1. ZrSn2Se6 (No. 164): rVV10 VRH shear modulus G 18.15 GPa, E_VRH 46.33 GPa, elastic constant C11 97.57 GPa, elastic constant C12 26.38 GPa, elastic constant C13 16.42 GPa
2. Rb2ZnGeTe4 (I-42m): PET-OMAD-S (machine-learned potential) elastic constant C44 9.33 GPa, ν_VRH 0.258, longitudinal acoustic velocity (polycrystalline average) 2.586 km/s, polycrystalline transverse sound velocity 1.476 km/s, Debye characteristic temperature from elastic data 152.5 K
3. CsMgAuTe2 (No. 67): TASK (remark: doubtful) hole effective mass (harmonic mean over directions) 0.853 mₑ
4. FeSi (Pm-3m), -2% biaxial strain in the (111) plane: r²SCAN atomic volume 10 Å³/atom